First-principles data

rev-vdW-DF2 gives PH2 adsorbed on Rh(100) (remark: this method missed its lab check) an energy of formation from PH3(g) and H2(g) of -2.15 eV.